| Compound | Functional | Remark | Result |
|---|---|---|---|
| 2D heterostructure MoSSe/GeS | r2SCAN+rVV10 with HSE06 band edges | this method failed a lab check: barrier for holes | VBO (bottom layer − the top layer) 0.0760 eV |
| a-SrO/4H-SiC stack | r2SCAN with hybrid band edges | a learned potential made the glass; this method failed a lab check: barrier for electrons | conduction-edge offset (insulator minus the semiconductor) -0.871 eV |
| cubic NbC(100) on a fcc Au(100) substrate | r2SCAN+rVV10 | - | work of separation (WoS) 1.87 J/m^2; minimum interfacial distance 2.18 Å; ΔΦ (film relative to the substrate) -1.37 eV |
| bcc V(110) on a tetragonal AlInAs2(100) [zincblende (110)] substrate | r2SCAN+rVV10 | this method failed a lab check: work of separation | work of separation (WoS) 2.96 J/m^2 |
| P63/mmc Ru(0001) on R-3m NaHoS2(0001) | r2SCAN+rVV10 with HSE06 band edges | this method failed a lab check: a barrier's change between two metals on one substrate; 4f levels left out | electron barrier height 2.69 eV; hole barrier height 0.417 eV |
| cubic ScAl3(100) on a tetragonal MgF2(100) substrate | r2SCAN+rVV10 | - | minimum interfacial distance 2.16 Å; interface dipole potential step ΔV -0.0799 eV |
| cementite-type Cr3C(010) contact on fluorite CaF2(111) | r2SCAN+rVV10 with HSE06 band edges | this method failed a lab check: a barrier's change between two metals on one substrate | electron barrier height 2.51 eV; hole barrier height 6.99 eV |
| fcc Ag(111) contact on orthorhombic LaFeO3(110), coincidence cell 3 | r2SCAN+rVV10 with HSE06 band edges | this method failed a lab check: a barrier's change between two metals on one substrate | electron barrier height 1.33 eV; hole barrier height 2.33 eV |
| Fm-3m Cu(111) on P63/mmc GaSe(0001), fit 2 | r2SCAN+rVV10 | - | minimum interfacial distance 2.48 Å; interface dipole potential step ΔV 0.963 eV |
| zinc-blende BeTe(110) on top of rhombohedral InF3(01-12) | r2SCAN+rVV10 with HSE06 band edges | - | VBO (film − the substrate) 5.69 eV; CBO (film − the substrate) 1.63 eV |
| 2D heterostructure MoS2/BiBrTe | r2SCAN+rVV10 with HSE06 band edges | this method failed a lab check: barrier for holes | VBO (bottom layer − the top layer) 0.287 eV |
| monoclinic CuNbO3(110) on a PbFCl-type BaHBr(001) substrate | r2SCAN+rVV10 | - | work of separation (WoS) 0.686 J/m^2; minimum interfacial distance 2.62 Å; interface dipole potential step ΔV 0.305 eV |
| GaSe on BiBrTe | HSE06 with r2SCAN's spin-orbit shift | - | calculated bandgap of the bottom layer 1.41 eV; calculated bandgap of the top layer 2.98 eV |
| trigonal ZrSe2(0001) on a zircon-type HfSiO4(101) substrate, coincidence cell 2 | r2SCAN+rVV10 | - | work of separation (WoS) 0.504 J/m^2; minimum interfacial distance 2.86 Å; interface dipole potential step ΔV -0.407 eV |
| cubic TmAu(100) on a β-YSF(10-10) substrate | r2SCAN+rVV10 | this method failed a lab check: work of separation | work of separation (WoS) 1.21 J/m^2 |
| GaAs/In0.1875Al0.8125P0.9375Sb0.0625 on GaAs(001) | HSE06 + SOC | - | CBO (second layer − the first layer) -0.103 eV; VBO (first layer − the second layer) 0.579 eV; calculated bandgap of the first layer 1.30 eV; calculated bandgap of the second layer 1.78 eV |